Simulation summary

transition-state theory on HSE06-D3(BJ)//r2SCAN+rVV10 predicts that the reaction O-H* + Ta(NtBu)(NMe2)3 → O-Ta(NHtBu)(NMe2)3* (Ta(NtBu)(NMe2)3 = (tert-butylimido)tris(dimethylamido)tantalum) on amorphous SiO2 with 4.1 OH per nm² (1.45 nm² cell, gas at 10 Pa) (remark: r2SCAN+rVV10 missed its lab check on sticking probabilities; no saddle was found; one patch of a glass that a learned potential made; the reference surface relaxed to a lower form; the slab has a lower form) has a log10 of the site-normalised forward rate (s⁻¹) at 250 °C, reverse step neglected of 4.1. transition-state theory on r2SCAN+rVV10 gives the reaction HfI4 → HfI3* + I* on clean molybdenum (110) surface (1.12 nm² surface unit cell, gas-phase pressure of 10 Pa) (remark: this method missed its lab check on sticking probabilities; no saddle was found; the path is probably at a poor site) a log10 of the site-normalised forward rate (s⁻¹) at 250 °C, reverse step neglected of 3.9. transition-state theory on optB88-vdW//r2SCAN+rVV10 gives the reaction HfCp2Cl2 → Hf(C5H5)2Cl* + Cl* (HfCp2Cl2 = dichlorobis(cyclopentadienyl)hafnium) at a full inhibitor layer of (dimethylamino)trimethylsilane (bound by SiMe3(NMe2) → SiC5H14N* + ½ H2; 2.0 per nm²), less one molecule per cell, on bare W(110) (1.48 nm² cell, gas at 10 Pa) (remark: not checked against measurements; with estimated vibrations) a log10 of the site-normalised forward rate (s⁻¹) at 250 °C, reverse step neglected of 4.1. transition-state theory on r2SCAN+rVV10 predicts that the reaction Ru(tmm)(CO)3 → Ru(tmm)(CO)2* + CO* (Ru(tmm)(CO)3 = tricarbonyl(trimethylenemethane)ruthenium) at a full inhibitor layer of 1-hexyne (bound by BuCCH → C6H9* + ½ H2; 5.6 per nm²), less one molecule per cell, on clean TiN (100) facet (1.78 nm² surface unit cell, gas-phase pressure of 10 Pa) (remark: not checked against measurements; a higher saddle may lie on the way; no saddle was found; the products lie above the transition state; with estimated vibrations) has a log10 of the site-normalised forward rate (s⁻¹) at 250 °C, reverse step neglected of 0.9. transition-state theory on r2SCAN+rVV10 predicts that the reaction MoO2Cl2 → MoO2Cl* + Cl* at a full inhibitor layer of (dimethylamino)trimethylsilane (bound by SiMe3(NMe2) → SiC3H9* + C2H6N*; 1.3 per nm²), less one molecule per cell, on bare C54-TiSi2(001) (1.57 nm² cell, gas at 10 Pa) (remark: not checked against measurements; the slab has a lower form; with estimated vibrations) has a log10 of the site-normalised forward rate (s⁻¹) at 400 °C, reverse step neglected of 4.2.